Relaxed structures from a DFT study of Si on Al's site next to a vacancy of Al in AlAs (F-43m)

They can include metastable forms and reference structures, such as a clean host or a free molecule. Learned potentials proposed many of the starting structures, and made any amorphous part.

A periodic cell (Al126As128Si, charge -1, net moment 1 μB), relaxed in HSE06:
255
Lattice="-11.3653 11.3653 11.3653 11.3653 -11.3653 11.3653 11.3653 11.3653 -11.3653" pbc="T T T"
As 12.611 10.104 -10.051
Al 8.545 11.318 -8.52
As 7.107 7.104 -7.104
As 12.78 7.101 -7.102
As 9.97 9.915 -7.104
As 7.117 12.774 -7.11
Al 11.368 5.687 -5.688
Al 8.534 8.525 -5.686
Al 5.686 11.364 -5.682
As 7.104 4.262 -4.263
As 12.782 4.26 -4.259
As 9.946 7.1 -4.258
As 7.104 9.941 -4.261
As 4.263 12.79 -4.263
Al 5.673 2.843 -2.844
Al 11.36 2.839 -2.841
Al 8.523 5.682 -2.842
Al 14.218 5.672 -2.844
Al 5.68 8.519 -2.844
Al 11.373 8.522 -2.847
Al 2.84 11.368 -2.842
Al 8.523 11.368 -2.843
Al 5.672 14.222 -2.839
As 7.093 1.42 -1.417
As 12.783 1.419 -1.418
As 15.648 4.24 -1.424
As 4.264 4.26 -1.416
As 9.942 4.259 -1.417
As 1.422 7.095 -1.422
As 7.104 7.104 -1.42
As 12.794 7.095 -1.421
As 4.26 9.944 -1.422
As 9.948 9.944 -1.424
As 1.42 12.791 -1.421
As 7.098 12.793 -1.423
As 4.246 15.649 -1.424
As 1.271 1.302 -1.25
Al 2.794 2.773 -0.087
Al 5.649 0.003 0.003
Al 11.358 -0.001 0.002
Al 8.513 2.84 0.001
Al 14.211 2.836 -0.001
Al 0.008 5.667 0.008
Al 5.68 5.678 -0.005
Al 11.366 5.679 -0.001
Al 2.84 8.518 -0.002
Al 8.527 8.524 -0.004
Al 0.001 11.369 0.002
Al 5.679 11.369 -0.003
Al 2.834 14.223 -0.001
As 7.092 -1.419 1.42
As 12.785 -1.419 1.422
As 4.231 1.417 1.419
As 9.94 1.422 1.423
As 15.648 1.415 1.402
As 18.493 4.222 1.388
As 1.452 4.252 1.4
As 7.097 4.263 1.429
As 12.791 4.261 1.421
As -1.418 7.099 1.418
As 4.266 7.106 1.422
As 9.945 7.102 1.421
As 1.422 9.943 1.423
As 7.104 9.947 1.416
As -1.422 12.789 1.421
As 4.257 12.791 1.416
As 1.415 15.645 1.415
As -1.435 1.445 1.475
Al 5.666 -2.842 2.84
Al 11.362 -2.843 2.844
Al 2.779 -0.082 2.767
Al 8.513 -0.003 2.839
Al 14.217 0 2.835
Al 0.059 2.835 2.841
Al 5.659 2.823 2.824
Al 11.363 2.843 2.842
Al 17.065 2.831 2.835
Al 2.842 5.674 2.832
Al 8.521 5.684 2.846
Al 14.21 5.683 2.846
Al -0.002 8.522 2.844
Al 5.685 8.526 2.838
Al 11.371 8.518 2.842
Al -2.844 11.37 2.843
Al 2.842 11.37 2.842
Al 8.527 11.362 2.837
Al 0 14.221 2.833
Al 5.678 14.215 2.835
Al 2.841 17.067 2.839
Al 0.091 19.944 2.781
As -1.424 15.642 4.249
As 7.102 -4.261 4.26
As 12.781 -4.265 4.263
As 4.255 -1.414 4.254
As 9.943 -1.418 4.261
As 15.63 -1.422 4.26
As 1.45 1.399 4.26
As 7.097 1.422 4.259
As 12.794 1.424 4.258
As -1.408 4.25 4.253
As 4.264 4.262 4.261
As 9.947 4.268 4.267
As 15.638 4.257 4.256
As 1.425 7.102 4.26
As 7.103 7.117 4.275
As 12.792 7.108 4.27
As -1.426 9.943 4.263
As 4.268 9.946 4.267
As 9.948 9.944 4.258
As -4.267 12.785 4.267
As 1.414 12.789 4.257
As 7.103 12.789 4.251
As 4.259 15.63 4.258
Al 5.68 -5.679 5.678
Al 11.367 -5.692 5.69
Al 2.845 -2.844 5.668
Al 8.522 -2.841 5.682
Al 14.207 -2.844 5.682
Al 0.001 0.002 5.668
Al 5.675 -0.006 5.673
Al 11.367 0.001 5.68
Al -2.834 2.837 5.679
Al 2.843 2.832 5.677
Al 8.52 2.839 5.677
Al 14.208 2.85 5.686
Al -5.689 5.688 5.688
Al 0.002 5.681 5.681
Al 5.683 5.678 5.681
Al 11.364 5.695 5.693
Al -2.852 8.522 5.683
Al 2.839 8.524 5.683
Al 8.55 8.521 5.691
Al 11.362 11.334 5.717
Al -5.696 11.373 5.699
Al -0.006 11.369 5.681
Al 5.678 11.391 5.674
Al -2.841 14.217 5.673
Al 2.832 14.215 5.674
Al 8.511 14.182 5.705
Al -5.68 17.048 5.68
As 7.106 -7.098 7.102
As 4.263 -4.262 7.105
As 9.946 -4.26 7.101
As 15.621 -4.269 7.102
As 1.423 -1.422 7.098
As 7.103 -1.418 7.103
As 12.786 -1.42 7.103
As -1.416 1.42 7.104
As 4.266 1.42 7.106
As 9.946 1.423 7.102
As -4.261 4.262 7.099
As 1.428 4.265 7.102
As 7.104 4.261 7.103
As 12.789 4.275 7.11
As -7.108 7.111 7.11
As -1.424 7.102 7.102
As 4.274 7.117 7.102
As 9.956 7.119 7.123
As -4.273 9.94 7.108
As 1.415 9.944 7.102
As 7.123 9.984 7.119
As -7.12 12.776 7.124
As -1.427 12.788 7.101
As 4.248 12.786 7.097
As 9.906 12.739 7.17
Al 8.538 -5.686 8.528
Al 14.203 -5.708 8.521
Al 5.686 -2.843 8.523
Al 11.369 -2.845 8.527
Al 2.841 -0.003 8.519
Al 8.525 0.001 8.524
Al 0.001 2.846 8.522
Al 5.683 2.84 8.525
Al 11.363 2.851 8.524
Al -2.852 5.689 8.527
Al 2.847 5.688 8.524
Al 8.524 5.687 8.52
Al 14.173 5.732 8.546
Al -0.007 8.524 8.526
Al 5.694 8.52 8.546
Al -5.718 8.551 8.549
Si 8.558 11.284 8.542
Al -2.854 11.368 8.526
Al 2.834 11.362 8.525
Al 5.695 14.191 8.496
Al 11.462 -8.602 8.614
Al 11.286 8.622 8.579
Al -8.606 11.46 8.623
As 9.974 -7.108 9.917
As 7.109 -4.265 9.943
As 4.264 -1.421 9.945
As 9.947 -1.421 9.946
As 1.421 1.421 9.943
As 7.104 1.421 9.949
As -1.424 4.265 9.943
As 4.261 4.261 9.947
As 9.947 4.272 9.946
As -4.274 7.112 9.943
As 1.418 7.103 9.945
As 7.107 7.098 9.95
As -1.428 9.943 9.947
As 4.259 9.942 9.944
As 7.152 12.72 9.877
As 12.756 7.171 9.958
As -7.148 9.96 9.959
As 9.982 10.158 10.02
Al 8.587 -8.557 11.315
Al 8.564 8.586 11.278
Al 5.697 -5.694 11.362
Al 2.847 -2.846 11.366
Al 8.526 -2.842 11.368
Al 0.002 -0.001 11.364
Al 5.679 0.002 11.371
Al -2.847 2.846 11.365
Al 2.839 2.84 11.368
Al 8.527 2.85 11.363
Al -5.705 5.707 11.372
Al -0.004 5.681 11.37
Al 5.684 5.682 11.366
Al 11.359 5.723 11.361
Al -2.854 8.523 11.373
Al 2.838 8.519 11.37
Al 5.705 11.333 11.363
Al -8.623 8.631 11.452
As 4.271 -4.272 12.784
As 1.424 -1.422 12.787
As 7.102 -1.421 12.789
As -1.422 1.422 12.784
As 4.256 1.421 12.796
As -4.27 4.272 12.78
As 1.416 4.258 12.791
As 7.108 4.268 12.788
As -7.132 7.132 12.773
As -1.426 7.097 12.793
As 4.26 7.1 12.788
As 9.95 7.158 12.766
As 7.116 9.92 12.777
Al 8.533 -5.703 14.192
Al 5.681 -2.843 14.212
Al 2.832 0 14.225
Al -0.001 2.833 14.217
Al 5.686 2.846 14.208
Al -2.845 5.671 14.219
Al 2.84 5.679 14.211
Al 8.542 5.719 14.177
Al 5.688 8.521 14.204
As 7.106 -4.277 15.618
As 4.258 -1.423 15.636
As -1.425 4.241 15.648
As 4.259 4.259 15.63
As 1.403 1.417 15.654
Al 2.826 -2.822 17.076
Al 2.846 2.838 17.065
As 1.424 -1.404 18.511
As 1.398 4.24 18.469

A periodic cell (Al126As128Si, charge -2), relaxed in HSE06:
255
Lattice="-11.3653 11.3653 11.3653 11.3653 -11.3653 11.3653 11.3653 11.3653 -11.3653" pbc="T T T"
Al 11.457 8.604 -8.593
Al 8.604 11.461 -8.582
As 7.11 7.111 -7.107
As 12.776 7.11 -7.108
As 9.952 9.951 -7.137
As 7.108 12.778 -7.102
Al 5.69 5.689 -5.689
Al 11.372 5.693 -5.691
Al 8.547 8.549 -5.71
Al 5.689 11.374 -5.685
As 7.105 4.265 -4.264
As 12.783 4.261 -4.26
As 9.944 7.109 -4.268
As 7.106 9.942 -4.267
As 4.259 12.787 -4.259
Al 11.375 8.523 -2.853
Al 8.526 11.37 -2.853
Al 5.672 2.847 -2.843
Al 11.363 2.84 -2.841
Al 8.526 5.689 -2.849
Al 14.223 5.669 -2.842
Al 5.684 8.521 -2.849
Al 2.839 11.368 -2.839
Al 5.672 14.221 -2.839
As 7.093 1.421 -1.417
As 12.785 1.419 -1.418
As 15.652 4.239 -1.423
As 4.257 4.255 -1.411
As 9.942 4.262 -1.42
As 1.42 7.09 -1.419
As 7.104 7.104 -1.421
As 12.794 7.096 -1.423
As 4.261 9.942 -1.422
As 9.948 9.945 -1.427
As 1.419 12.791 -1.419
As 7.1 12.789 -1.425
As 4.248 15.646 -1.422
As 1.298 1.273 -1.273
Al 2.773 2.767 -0.082
Al 5.645 0.001 0.002
Al 11.361 -0.001 0.003
Al 8.512 2.842 0
Al 14.219 2.834 0.001
Al 0.008 5.646 0.008
Al 5.675 5.676 -0.008
Al 11.368 5.68 -0.002
Al 2.84 8.513 -0.003
Al 8.527 8.524 -0.007
Al 0.002 11.366 0.002
Al 5.68 11.368 -0.005
Al 2.834 14.223 0.001
As -1.273 1.273 1.298
As 1.28 21.439 1.28
As 7.092 -1.419 1.421
As 12.787 -1.42 1.423
As 18.505 -1.409 1.432
As 4.227 1.415 1.416
As 9.94 1.421 1.422
As 15.657 1.417 1.403
As 1.417 4.222 1.417
As 18.48 4.234 1.393
As 7.096 4.263 1.428
As 12.792 4.26 1.419
As -1.419 7.09 1.42
As 4.258 7.096 1.424
As 9.945 7.102 1.42
As 1.423 9.94 1.423
As 7.102 9.944 1.418
As -1.419 12.791 1.419
As 4.259 12.79 1.417
As 1.415 15.647 1.416
Al 5.666 -2.843 2.844
Al 11.365 -2.843 2.845
Al 17.073 -2.823 2.828
Al 2.758 -0.082 2.758
Al 8.513 -0.004 2.84
Al 14.226 0.002 2.832
Al -0.082 2.767 2.773
Al 5.653 2.819 2.821
Al 11.365 2.84 2.84
Al 17.069 2.841 2.845
Al 2.82 5.652 2.82
Al 8.519 5.684 2.845
Al 14.209 5.685 2.846
Al -0.003 8.513 2.84
Al 5.679 8.519 2.837
Al 11.369 8.52 2.843
Al -2.84 11.368 2.839
Al 2.842 11.367 2.842
Al 8.526 11.361 2.839
Al 0.001 14.223 2.834
Al 5.68 14.213 2.838
Al 2.842 17.069 2.842
As 4.249 -1.41 4.249
As 1.416 1.415 4.227
As -1.422 15.646 4.249
As 7.104 -4.263 4.264
As 12.782 -4.266 4.265
As 9.943 -1.421 4.264
As 15.633 -1.421 4.26
As 7.096 1.422 4.258
As 12.795 1.422 4.257
As -1.411 4.255 4.257
As 4.258 4.258 4.258
As 9.946 4.263 4.262
As 15.63 4.261 4.26
As 1.424 7.096 4.258
As 7.102 7.116 4.275
As 12.79 7.107 4.268
As -1.422 9.942 4.261
As 4.268 9.944 4.268
As 9.947 9.945 4.262
As -4.259 12.787 4.259
As 1.417 12.79 4.259
As 7.104 12.788 4.256
As 4.261 15.63 4.261
Al 0.002 0.001 5.645
Al 5.685 -5.684 5.685
Al 11.371 -5.695 5.698
Al 2.844 -2.843 5.666
Al 8.525 -2.847 5.689
Al 14.211 -2.842 5.68
Al 5.671 -0.009 5.671
Al 11.369 0 5.68
Al -2.844 2.847 5.672
Al 2.821 2.819 5.653
Al 8.518 2.838 5.677
Al 14.207 2.849 5.687
Al -5.69 5.689 5.69
Al -0.008 5.676 5.676
Al 5.677 5.674 5.677
Al 11.363 5.688 5.687
Al -2.849 8.521 5.684
Al 2.837 8.519 5.679
Al 8.547 8.522 5.696
Al 11.363 11.334 5.725
Al -5.685 11.374 5.689
Al -0.005 11.367 5.681
Al 5.68 11.387 5.68
Al -2.839 14.221 5.672
Al 2.838 14.213 5.68
Al 8.515 14.178 5.715
As 7.109 -7.101 7.109
As 4.264 -4.263 7.104
As 9.944 -4.269 7.11
As 15.621 -4.27 7.103
As 1.421 -1.419 7.092
As 7.103 -1.419 7.103
As 12.786 -1.422 7.104
As -1.417 1.421 7.093
As 4.258 1.422 7.096
As 9.946 1.422 7.102
As -4.264 4.265 7.105
As 1.428 4.263 7.096
As 7.103 4.262 7.103
As 12.787 4.272 7.109
As -7.107 7.111 7.11
As -1.421 7.104 7.104
As 4.275 7.116 7.102
As 9.956 7.108 7.113
As -4.267 9.942 7.106
As 1.418 9.944 7.102
As 7.127 9.988 7.127
As -7.102 12.778 7.108
As -1.425 12.789 7.1
As 4.256 12.788 7.105
As 9.909 12.737 7.179
Al 8.55 -5.707 8.55
Al 14.202 -5.709 8.524
Al 11.371 -2.851 8.529
Al 5.689 -2.847 8.525
Al 2.84 -0.004 8.513
Al 8.525 -0.002 8.525
Al 0 2.842 8.513
Al 5.677 2.838 8.518
Al 11.361 2.851 8.525
Al -2.849 5.689 8.527
Al 2.845 5.684 8.519
Al 8.522 5.691 8.522
Al 14.174 5.728 8.545
Al -5.71 8.549 8.547
Al -0.007 8.524 8.527
Al 5.695 8.522 8.547
Al -2.853 11.37 8.527
Al 2.839 11.361 8.526
Al 5.715 14.178 8.516
Al 11.457 -8.609 8.641
Al 11.288 8.611 8.567
Si 8.563 11.287 8.563
Al -8.582 11.461 8.604
As 7.11 -4.269 9.944
As 4.263 -1.421 9.943
As 9.947 -1.423 9.947
As 1.422 1.421 9.94
As 7.102 1.422 9.946
As -1.421 4.262 9.942
As 4.262 4.263 9.946
As 9.947 4.274 9.947
As -4.268 7.109 9.945
As 1.42 7.102 9.945
As -1.427 9.945 9.949
As 4.262 9.945 9.947
As 7.179 12.737 9.909
As 9.954 -7.137 9.954
As 7.113 7.108 9.956
As 12.764 7.165 9.953
As -7.137 9.951 9.952
As 10.006 10.141 10.006
Al 8.567 8.611 11.288
Al 5.697 -5.695 11.371
Al 8.529 -2.851 11.371
Al 2.845 -2.843 11.365
Al 0.003 -0.001 11.361
Al 5.68 0 11.369
Al -2.841 2.84 11.363
Al 2.839 2.84 11.366
Al 8.525 2.851 11.362
Al -5.691 5.693 11.372
Al -0.002 5.68 11.368
Al 5.687 5.688 11.363
Al 11.361 5.729 11.361
Al -2.853 8.523 11.375
Al 2.843 8.52 11.369
Al 5.725 11.334 11.363
Al 8.641 -8.609 11.458
Al -8.593 8.604 11.457
As 4.265 -4.266 12.783
As 1.422 -1.42 12.788
As 7.104 -1.423 12.786
As -1.418 1.419 12.786
As 4.256 1.422 12.795
As -4.26 4.261 12.783
As 1.419 4.26 12.793
As 7.109 4.272 12.788
As -7.108 7.11 12.776
As -1.423 7.096 12.794
As 4.268 7.107 12.79
As 9.953 7.165 12.764
Al 8.523 -5.709 14.202
Al 5.68 -2.842 14.211
Al 2.832 0.002 14.226
Al 0.001 2.834 14.219
Al 5.687 2.849 14.207
Al -2.842 5.669 14.223
Al 2.846 5.685 14.209
Al 8.545 5.728 14.174
As 7.103 -4.27 15.622
As 4.26 -1.421 15.633
As 4.26 4.261 15.631
As 1.403 1.417 15.657
As -1.423 4.239 15.652
Al 2.828 -2.823 17.073
Al 2.845 2.841 17.07
As 1.432 -1.409 18.506
As 1.393 4.234 18.48

A periodic cell (Al126As128Si, net moment 2 μB), relaxed in DD-r2SCAN (12.1% exact exchange):
255
Lattice="-11.3351 11.3351 11.3351 11.3351 -11.3351 11.3351 11.3351 11.3351 -11.3351" pbc="T T T"
Al 8.502 11.334 -8.503
As 12.751 7.09 -7.087
As 9.919 9.918 -7.084
As 7.088 12.753 -7.085
Al 8.504 8.498 -5.67
Al 11.333 11.334 -5.664
As 4.252 7.08 -4.253
As 9.922 7.081 -4.253
As 7.085 9.917 -4.253
As 9.915 12.749 -4.242
As 7.084 15.583 -4.248
Al 2.836 5.671 -2.826
Al 8.506 5.664 -2.835
Al 14.171 5.66 -2.837
Al 5.673 8.495 -2.84
Al 11.333 8.5 -2.831
Al 8.495 11.332 -2.826
Al 5.664 14.167 -2.836
As 18.418 1.416 -1.417
As 4.255 4.25 -1.417
As 9.924 4.245 -1.422
As 15.59 4.251 -1.416
As 1.423 7.102 -1.402
As 7.087 7.081 -1.419
As 12.749 7.077 -1.418
As 4.253 9.92 -1.426
As 9.912 9.914 -1.411
As 7.071 12.753 -1.406
As 4.25 15.583 -1.414
Al 11.341 -0.002 0.004
Al 2.838 2.829 -0.002
Al 8.503 2.835 0.001
Al 14.173 2.836 0.005
Al 0.013 5.67 0.007
Al 5.671 5.669 0.003
Al 11.328 5.668 0.005
Al 2.867 8.502 0.01
Al 8.492 8.5 0.009
Al 14.167 8.498 0
Al 5.671 11.312 0.005
Al 11.334 11.33 0.004
Al 0.012 11.368 0.001
Al 2.805 14.183 -0.014
Al 8.502 14.164 0.005
As 7.088 -1.416 1.416
As 12.753 -1.419 1.422
As 18.42 -1.418 1.418
As -1.416 1.418 1.416
As 4.256 1.416 1.415
As 9.919 1.418 1.416
As 15.592 1.419 1.418
As 1.424 4.25 1.421
As 7.083 4.251 1.418
As 12.749 4.252 1.419
As -1.376 7.11 1.432
As 4.266 7.091 1.425
As 9.905 7.082 1.424
As 7.071 9.912 1.432
As 12.75 9.912 1.42
As 4.215 12.743 1.426
As 9.917 12.749 1.42
As 1.414 15.606 1.407
As 7.071 15.575 1.416
As 1.411 21.256 1.409
As 1.481 9.987 1.452
Al 5.669 -2.83 2.835
Al 11.333 -2.837 2.835
Al 2.833 0 2.83
Al 8.502 0.002 2.835
Al 14.168 0.004 2.834
Al 0.006 2.83 2.836
Al 5.666 2.837 2.842
Al 11.322 2.846 2.838
Al 17.01 2.84 2.833
Al -2.81 5.68 2.841
Al 2.871 5.655 2.839
Al 14.166 5.67 2.835
Al 11.325 8.502 2.837
Si 2.914 11.324 2.845
Al 8.494 11.336 2.833
Al 0.012 14.168 2.801
Al -2.826 16.995 2.828
Al 2.835 17.014 2.833
Al -0.005 19.839 2.826
Al 8.458 5.697 2.851
Al 0.046 8.536 2.872
Al 5.584 8.581 2.879
Al 5.671 14.164 2.857
As 15.587 -1.418 4.248
As 12.746 1.425 4.248
As 9.896 4.267 4.248
As 15.588 4.253 4.249
As 1.396 7.024 4.234
As -1.418 9.92 4.249
As 1.481 12.717 4.182
As -1.395 15.57 4.245
As 4.253 15.595 4.25
As -4.244 18.412 4.25
As 7.085 -4.248 4.252
As 4.252 -1.414 4.252
As 9.919 -1.417 4.251
As 1.418 1.412 4.253
As 7.085 1.416 4.252
As 4.265 4.25 4.268
As -1.406 4.251 4.257
As -4.243 7.086 4.252
As 7.019 7.114 4.258
As 12.747 7.086 4.251
As 4.019 9.872 4.297
As 9.905 9.916 4.253
As 7.071 12.737 4.257
As -4.249 12.751 4.251
Al 0.046 11.297 5.633
Al 5.583 11.29 5.588
Al 5.673 -5.661 5.674
Al 11.333 -5.67 5.669
Al 2.834 -2.83 5.669
Al 8.504 -2.831 5.671
Al 14.169 -2.835 5.664
Al 5.669 0.003 5.673
Al 11.33 0.008 5.665
Al 17.004 -0.001 5.664
Al -2.831 2.831 5.672
Al 2.832 2.837 5.669
Al 14.165 2.839 5.664
Al 8.478 2.856 5.671
Al 0.015 5.645 5.712
Al -5.665 5.667 5.668
Al 11.318 5.677 5.666
Al 5.573 5.751 5.731
Al -2.826 8.493 5.676
Al 8.462 8.507 5.663
Al 14.165 8.5 5.669
Al -5.666 11.333 5.668
Al 11.325 11.332 5.667
Al -2.82 14.159 5.661
Al 2.867 14.159 5.667
Al 8.491 14.16 5.669
Al -5.662 16.996 5.665
Al 0.006 17.002 5.664
As 4.057 7.206 6.963
As 7.087 -7.082 7.088
As 12.749 -7.083 7.092
As 4.252 -4.248 7.089
As 9.922 -4.248 7.088
As 1.416 -1.417 7.088
As 7.091 -1.416 7.092
As 12.751 -1.414 7.079
As 4.251 1.418 7.087
As 9.907 1.427 7.078
As 15.585 1.419 7.078
As 1.433 4.239 7.115
As 7.052 4.277 7.072
As 12.746 4.259 7.078
As -7.083 7.084 7.085
As -1.417 7.074 7.095
As 9.897 7.092 7.077
As -4.243 9.917 7.083
As 1.396 9.935 7.145
As 7.019 9.911 7.055
As 12.747 9.918 7.083
As -1.376 12.737 7.059
As 4.266 12.744 7.078
As 9.905 12.745 7.087
As -7.083 12.751 7.085
As -4.239 15.577 7.081
As 1.423 15.571 7.067
Al 5.573 8.438 8.418
Al 8.506 -5.666 8.505
Al 5.673 -2.831 8.508
Al 11.341 -2.83 8.502
Al 2.836 0.002 8.503
Al 8.509 0.006 8.509
Al 14.17 0.001 8.491
Al 0.005 2.828 8.509
Al 5.667 2.847 8.501
Al 11.322 2.847 8.488
Al -2.835 5.659 8.51
Al 2.895 5.708 8.461
Al 8.476 5.674 8.495
Al 14.163 5.669 8.5
Al -5.665 8.501 8.502
Al 0.015 8.457 8.524
Al 11.318 8.503 8.492
Al -2.81 11.328 8.489
Al 2.871 11.33 8.514
Al 8.458 11.318 8.472
Al -5.661 14.166 8.5
Al 0.013 14.162 8.499
Al 5.671 14.167 8.5
As 9.924 -7.079 9.925
As 7.096 -4.247 9.927
As 4.251 -1.419 9.921
As 9.94 -1.411 9.934
As 1.417 1.409 9.926
As 7.083 1.418 9.916
As 12.749 1.427 9.899
As -1.418 4.244 9.925
As 4.246 4.249 9.92
As 9.909 4.259 9.91
As -4.251 7.082 9.921
As 1.433 7.054 9.93
As 7.053 7.097 9.892
As 12.746 7.092 9.91
As -7.082 9.92 9.916
As -1.406 9.913 9.918
As 4.265 9.901 9.919
As 9.896 9.921 9.902
As -4.234 12.748 9.907
As 1.424 12.748 9.919
Al 8.503 -8.502 11.334
Al 5.674 -5.666 11.338
Al 8.515 -2.827 11.345
Al 5.667 0.002 11.335
Al 2.836 2.835 11.334
Al 8.494 2.843 11.326
Al -5.671 5.67 11.337
Al 0.005 5.66 11.341
Al 5.667 5.668 11.323
Al 11.322 5.681 11.322
Al -8.505 8.505 11.33
Al -2.831 8.497 11.338
Al 2.832 8.5 11.332
Al 8.478 8.498 11.313
Al -5.66 11.336 11.329
Al 5.666 11.327 11.332
Al 11.322 11.332 11.323
As 9.912 1.422 12.747
As -7.085 7.091 12.75
As 9.907 7.091 12.742
As 7.101 -7.073 12.756
As 4.252 -4.251 12.753
As 7.086 -1.417 12.753
As 4.249 1.414 12.755
As 1.417 4.243 12.76
As 7.083 4.253 12.751
As -1.42 7.076 12.755
As 4.251 7.082 12.751
Al 5.669 -2.834 14.171
Al 2.832 -0.003 14.172
Al 8.498 0.003 14.167
Al -0.001 2.83 14.174
Al 5.667 2.834 14.167
Al -2.84 5.66 14.172
Al 2.836 5.666 14.167
Al 5.669 8.496 14.166
As 4.251 -1.42 15.589
As 1.415 1.414 15.592
As -1.423 4.245 15.59
As 4.251 4.248 15.588
As 1.416 7.081 15.586
Al 2.832 2.834 17.006
Al 2.831 -0.001 19.834
Al -0.007 2.829 19.836
As 1.414 1.415 21.252
